{"compound": "dipolar dissociation (DD) channel e⁻ + MoOF → F⁻ + [MoO]⁺ + e⁻ (gas phase)", "method": "ωB97M-V//ωB97X-D3(BJ)", "remark": "not checked against measurements; a ground state's spin is unsure", "thermochemical threshold at 0 K [eV]": 10.21}
{"compound": "the gas-phase ion-pair formation e⁻ + Sn(GeH3)Cl3 → Sn(GeH3)Cl2⁺ + Cl⁻ + e⁻", "method": "r²SCAN-D4//ωB97X-D3(BJ)", "remark": "not checked against measurements", "thermochemical threshold at 0 K [eV]": 7.66}
{"compound": "gas-phase dissociative electron attachment e⁻ + Ru(acac)2(CO) → Ru(acac)(CO)⁻ + acac", "system": "acac: acetylacetonato", "method": "PBE0-D3(BJ)//ωB97X-D3(BJ)", "remark": "not checked against measurements; a ground state's spin is unsure", "thermochemical threshold at 0 K [eV]": 2.55}
{"compound": "dissociative attachment process e + PHBr → H + PBr⁻ in the gas phase", "method": "ωB97M-V//ωB97X-D3(BJ)", "remark": "not checked against measurements", "thermochemical threshold at 0 K [eV]": 1.78}
{"compound": "gas-phase ion-pair formation e⁻ + ScCl3(NHMe2) → ScCl3⁻ + HNMe2⁺ + e⁻", "method": "B2GP-PLYP-D3(BJ)//ωB97X-D3(BJ)", "remark": "not checked against measurements", "thermochemical threshold at 0 K [eV]": 8.29}
{"compound": "gas-phase dissociative ionization e⁻ + Ta(NEt)Cl3 → Ta(NEt)Cl2 + Cl⁺ + 2 e⁻", "method": "ωB97M-V//ωB97X-D3(BJ)", "remark": "not checked against measurements", "thermochemical threshold at 0 K [eV]": 17.86}
{"compound": "gas-phase dissociative ionization e⁻ + AlH2(OEt) → AlH(OEt)⁺ + H + 2 e⁻", "method": "r²SCAN-D4//ωB97X-D3(BJ)", "remark": "not checked against measurements", "thermochemical threshold at 0 K [eV]": 10.31}
{"compound": "dissociative attachment process e + AlCl2(NC4H8) → Cl + AlCl(NC4H8)⁻ in the gas phase", "system": "ligand: pyrrolidino", "method": "CCSD(T)//ωB97X-D3(BJ)", "remark": "not checked against measurements", "thermochemical threshold at 0 K [eV]": 3.30}
{"compound": "gas-phase dissociative ionization e⁻ + GeCl3(dmp) → GeCl2(dmp)⁺ + Cl + 2 e⁻", "system": "dmp: 3-dimethylaminopropyl", "method": "PBE0-D3(BJ)//ωB97X-D3(BJ)", "remark": "not checked against measurements", "thermochemical threshold at 0 K [eV]": 9.06}
{"compound": "the gas-phase dissociative electron attachment e⁻ + GaH2(OiPr) → GaH(OiPr) + H⁻", "method": "PBE0-D3(BJ)//ωB97X-D3(BJ)", "remark": "not checked against measurements", "thermochemical threshold at 0 K [eV]": 2.63}
{"compound": "gas-phase dissociative ionization e⁻ + In(OMe)2 → In(OMe) + OCH3⁺ (rearranged) + 2 e⁻", "method": "PBE0-D3(BJ)//ωB97X-D3(BJ)", "remark": "not checked against measurements", "thermochemical threshold at 0 K [eV]": 8.42}
{"compound": "electron-induced cleavage of a free SiF(OH) molecule into neutral SiF, the OH⁺ fragment ion and 2 outgoing electrons", "method": "CCSD(T)//ωB97X-D3(BJ)", "remark": "not checked against measurements", "thermochemical threshold at 0 K [eV]": 18.44}
{"compound": "gas-phase dissociative electron attachment e⁻ + SnMeCl3 → SnCl3⁻ + CH3", "method": "ωB97M-V//ωB97X-D3(BJ)", "remark": "not checked against measurements", "thermochemical threshold at 0 K [eV]": -1.17}
{"compound": "dipolar dissociation (DD) channel e⁻ + BH(OH)2 → H⁻ + [B(OH)2]⁺ + e⁻ (gas phase)", "method": "B2GP-PLYP-D3(BJ)//ωB97X-D3(BJ)", "remark": "not checked against measurements", "thermochemical threshold at 0 K [eV]": 10.68}
{"compound": "the gas-phase dissociative ionization e⁻ + CClI3 → CClI2 + I⁺ + 2 e⁻", "method": "PBE0-D3(BJ)//ωB97X-D3(BJ)", "thermochemical threshold at 0 K [eV]": 11.87}
{"compound": "electron-induced cleavage of a free RuF3(NH2) molecule into neutral RuF3, the NH2⁺ fragment ion and 2 outgoing electrons", "method": "B2GP-PLYP-D3(BJ)//ωB97X-D3(BJ)", "remark": "not checked against measurements; a ground state's spin is unsure", "thermochemical threshold at 0 K [eV]": 13.48}
{"compound": "Br-atom loss on electron ionization of gaseous ZnHBr (products: ZnH⁺ + Br + 2 e⁻)", "method": "r²SCAN-D4//ωB97X-D3(BJ)", "remark": "not checked against measurements", "thermochemical threshold at 0 K [eV]": 12.18}
{"compound": "O2CH⁻ formation from Mo(O2CH)2 by gas-phase DEA with loss of neutral Mo(O2CH)", "method": "B2GP-PLYP-D3(BJ)//ωB97X-D3(BJ)", "remark": "not checked against measurements", "thermochemical threshold at 0 K [eV]": 2.06}
{"compound": "dissociative electron ionisation of an isolated SiFCl3 molecule giving neutral SiFCl2, Cl⁺ and 2 outgoing electrons", "method": "PBE0-D3(BJ)//ωB97X-D3(BJ)", "remark": "not checked against measurements", "thermochemical threshold at 0 K [eV]": 17.66}
{"compound": "gas-phase dissociative ionization e⁻ + RhMeCl2 → RhMeCl⁺ + Cl + 2 e⁻", "method": "ωB97M-V//ωB97X-D3(BJ)", "remark": "not checked against measurements; a ground state's spin is unsure", "thermochemical threshold at 0 K [eV]": 11.64}
{"compound": "gas-phase dissociative electron attachment e⁻ + Ta(NtBu)(NH2) → Ta(NtBu) + NH2⁻", "method": "B2GP-PLYP-D3(BJ)//ωB97X-D3(BJ)", "remark": "not checked against measurements; spin-contaminated", "thermochemical threshold at 0 K [eV]": 3.38}
{"compound": "the gas-phase dissociative electron attachment e⁻ + SbHF → SbH + F⁻", "method": "CCSD(T)//ωB97X-D3(BJ)", "remark": "not checked against measurements", "thermochemical threshold at 0 K [eV]": 0.85}
{"compound": "gas-phase dissociative electron attachment e⁻ + Me2S2 → CH3SSCH2 + H⁻", "system": "parent molecule: dimethyl disulfide", "method": "PBE0-D3(BJ)//ωB97X-D3(BJ)", "remark": "not checked against measurements", "thermochemical threshold at 0 K [eV]": 3.31}
{"compound": "gas-phase dissociative ionization e⁻ + MoO2Cl2(NMe3) → MoOCl2(NMe3)⁺ + O + 2 e⁻", "method": "PBE0-D3(BJ)//ωB97X-D3(BJ)", "remark": "not checked against measurements", "thermochemical threshold at 0 K [eV]": 12.37}
{"compound": "electron-induced heterolysis Sc(OH)3 → Sc(OH)2⁺ + OH⁻ in the gas phase", "method": "ωB97M-V//ωB97X-D3(BJ)", "remark": "not checked against measurements", "thermochemical threshold at 0 K [eV]": 9.68}
{"compound": "reaction HfF2(NH2)(g) + e⁻ → HfF(NH2)(g) + F⁻(g)", "method": "ωB97M-V//ωB97X-D3(BJ)", "remark": "not checked against measurements; the spin-orbit correction may lower a closed shell slightly too much", "thermochemical threshold at 0 K [eV]": 3.31}
{"compound": "the gas-phase dissociative electron attachment e⁻ + CrS3 → CrS2⁻ + S", "method": "ωB97M-V//ωB97X-D3(BJ)", "remark": "not checked against measurements; unsure, as CCSD(T) disagrees; spin-contaminated", "thermochemical threshold at 0 K [eV]": -0.54}
{"compound": "gas-phase ion-pair formation e⁻ + Ta(OEt)2 → Ta(OEt)⁺ + OEt⁻ + e⁻", "method": "B2GP-PLYP-D3(BJ)//ωB97X-D3(BJ)", "remark": "not checked against measurements; a ground state's spin is unsure", "thermochemical threshold at 0 K [eV]": 10.38}
{"compound": "reaction InFBr(g) + e⁻ → InBr(g) + F⁻(g)", "method": "ωB97M-V//ωB97X-D3(BJ)", "remark": "not checked against measurements", "thermochemical threshold at 0 K [eV]": -0.56}
{"compound": "the gas-phase dissociative ionization e⁻ + RuH(PF3)2 → Ru(PF3)2⁺ + H + 2 e⁻", "method": "B2GP-PLYP-D3(BJ)//ωB97X-D3(BJ)", "remark": "not checked against measurements", "thermochemical threshold at 0 K [eV]": 10.03}
{"compound": "gas-phase ion-pair formation e⁻ + ZnEt2(py) → ZnEt(py)⁺ + C2H5⁻ + e⁻", "system": "py: pyridine", "method": "PBE0-D3(BJ)//ωB97X-D3(BJ)", "remark": "not checked against measurements", "thermochemical threshold at 0 K [eV]": 7.66}
{"compound": "F-atom loss on electron ionization of gaseous GeF(OH) (products: Ge(OH)⁺ + F + 2 e⁻)", "method": "CCSD(T)//ωB97X-D3(BJ)", "remark": "not checked against measurements", "thermochemical threshold at 0 K [eV]": 12.56}